Computed values

With DD-PBE0 on HSE06 geometries, we obtain for the P_C–Sc_Si center in 4H-SiC (space group P6₃mc) (4H host, +1 charge state, spin-1/2 center at quasi-cubic C and Si sites, symmetry close to Cs) a spin population summed over all C atoms of 0.85 electrons, a spin population summed over all P atoms of 0.01 electrons, a spin population summed over all Sc atoms of 0.09 electrons and a spin population summed over all Si atoms of 0.05 electrons.